Simulation summary

compound  case  method  remark  segregation energy from an interstitial site in bulk Mo (negative if bound) (most stable site) [eV]
N at the Σ17 (530)[001] STGB in bcc Mo  one solute per 0.87 nm² of boundary area  DFT-PBEsol  the same calculation in r2SCAN missed its lab check  -1.89